Computed values

Compound & Space group & Theory & Result \\
\hline
Pd5Y3 & P-62m & r²SCAN+rVV10 & compression modulus 113 GPa \\
IrZr48Si15 & P1 & r²SCAN & volume 20.7 Å3/atom \\